First-principles data

TaSnS2Se2 in #10, 2D slab, 2 layers thick by DFT-LDA → calculated energy band gap 0.0 eV
Al4PSb3 in #38 by r2SCAN0 → calculated energy band gap 2.0 eV
TiSe (titanium monoselenide) in #62, (010) face, 3.4 Å slab by DFT (PBE) → calculated energy band gap 0.0 eV
Mg5ZnO6 in Cmmm by hybrid DFT (HSE06) → calculated energy band gap 4.7 eV